Computed values

Formula, Space group, Functional, Mixing energy relative to Ca3NbO4 and Sr3NbO4 in the Pm-3m structure [meV atom⁻¹]
Nb2Ca5SrO8, "I4/mmm, No. 139", DFT-PBEsol, 11.14